Computed values

[HSE06 on r²SCAN geometries] amorphous InGaZnO4, O atom (bonded to 2 In and 1 Zn at 1.87 to 2.05 Å), non-defective cell, melt-quench realization 5 (remark: such values missed their lab check; a learned potential made the glass): ¹⁷O quadrupolar coupling constant C_Q = 5.15 MHz